First-principles data

- hexagonal ordered W₀.₅Mo₀.₅STe (space group P6̄m2), under +2.25% shear between [112̄0] and [0001]: PBE+D3(BJ) energy relative to the unstrained cell 0.825 meV/atom, shear stress 0.570 GPa
- Sr3NbRu2O9 (space group Cmmm), -2% biaxial strain in the (001) plane: MACE-MPA-0 (machine-learned potential) energy relative to the unstrained cell 8.671 meV/atom, mean in-plane stress, positive in tension -5.624 GPa
- wurtzite BP (space group P63mc), -0.5% biaxial strain in the (0001) plane: PET-OMat-S (machine-learned potential) energy relative to the unstrained cell 0.811 meV/atom, mean in-plane stress, positive in tension -2.223 GPa
- orthorhombic Cd₂HgS₃ (space group Imm2), -2.25% (001) biaxial strain: GGA-PBEsol energy relative to the unstrained cell 3.819 meV/atom, mean in-plane stress, positive in tension -1.104 GPa